DFT results

Calculations on the TiAl(101)/CaF₂(110) interface with r2SCAN+rVV10 yield an interface spacing of 2.16 Å. Calculations on the Ta(110)/LaAlO₃(11−20) interface with r2SCAN+rVV10 yield an interface spacing of 1.58 Å. Calculations on the Ta(110)/Sr₂TiO₄(001) interface with r2SCAN+rVV10 yield an interface spacing of 2.31 Å. Calculations on Cr(110) on Nb2O5(110) (B-type pentoxide structure) with r2SCAN+rVV10 yield an interface spacing of 1.03 Å. With r2SCAN+rVV10, we obtain for the In(101)/TiO2-terminated BaTiO₃(001) interface an interface spacing of 2.47 Å. With r2SCAN+rVV10, we obtain for the Cr(110)/α-cristobalite-structured SiO₂(111) interface an interface spacing of 1.34 Å. With r2SCAN+rVV10, we obtain for the Ag(111)/LiCl(110) interface an interface spacing of 2.76 Å. Calculations on the Sn(100)/tetragonal zirconia-structured HfO₂(101) interface with r2SCAN+rVV10 yield an interface spacing of 2.35 Å. Calculations on the Pd(111)/polar orthorhombic hafnia-structured ZrO₂(210) interface with r2SCAN+rVV10 yield an interface spacing of 1.91 Å. With r2SCAN+rVV10, we obtain for Nb(110) on LaAlO3(10−10) (rhombohedral perovskite structure) an interface spacing of 1.46 Å. Calculations on Tl(0001) on SiO2(100) (rutile structure) with r2SCAN+rVV10 yield an interface spacing of 3.05 Å. With r2SCAN+rVV10, we obtain for CuPd(110) on NaTaO3(001) (orthorhombic perovskite structure) an interface spacing of 1.92 Å. With r2SCAN+rVV10, we obtain for Ag(001) on BaO-ended BaZrO3(001) (cubic perovskite structure) an interface spacing of 2.70 Å. With r2SCAN+rVV10, we obtain for the Pt(111)/corundum-structured In₂O₃(0001) interface an interface spacing of 2.23 Å. Calculations on the Mo(110)/SrF₂(110) interface with r2SCAN+rVV10 yield an interface spacing of 2.29 Å. With r2SCAN+rVV10, we obtain for the Pt(001)/anatase-structured TiO₂(101) interface an interface spacing of 1.87 Å. With r2SCAN+rVV10, we obtain for the Ir(111)/corundum-structured Al₂O₃(01−12) interface an interface spacing of 2.13 Å. Calculations on the Pd(111)/HfSiO₄(100) interface with r2SCAN+rVV10 yield an interface spacing of 1.94 Å. With r2SCAN+rVV10, we obtain for NiAl(110) on HfO2(111) (baddeleyite structure) an interface spacing of 1.71 Å. With r2SCAN+rVV10, we obtain for the Au(001)/La₂SiO₅(100) interface an interface spacing of 2.46 Å. With r2SCAN+rVV10, we obtain for Pd(111) on YPO4(100) (zircon structure) an interface spacing of 2.11 Å. Calculations on the Pd(111)/Ta₂O₅(111) interface with r2SCAN+rVV10 yield an interface spacing of 1.87 Å. With r2SCAN+rVV10, we obtain for the Cd(0001)/Si-terminated La₂SiO₅(010) interface an interface spacing of 2.33 Å. Calculations on the Pb(111)/ZnWO₄(010) interface with r2SCAN+rVV10 yield an interface spacing of 2.89 Å.